Computed values

formula; space group; case; method; result
Y2PdGe(010) slab; Amm2, no. 38; 11.6 Å slab; r²SCAN+SOC; density of states within about 0.2 eV of the Fermi energy 0.645 states/eV per atom
Mg4Zn3; P63/m; (0001) surface, 6.9 Å film; optPBE-vdW; density of states within about 0.2 eV of the Fermi energy 0.406 states/eV per atom
ordered VSnS1.5Se2.5; Cm, no. 8; two-dimensional (2D) nanosheet, 1 ML; rVV10; "density of states within about 0.2 eV of the Fermi energy 0.419 states/eV per atom; spin polarisation near the Fermi level -11.84 %; largest local magnetic moment (spin contribution) 0.764 μB"
Co2Ni2Cu(10-10) slab; P-3m1, no. 164; 8.5 Å slab; HSE06; "density of states within about 0.2 eV of the Fermi energy 0.244 states/eV per atom; spin polarisation near the Fermi level -9.97 %; largest local magnetic moment (spin contribution) 2.222 μB"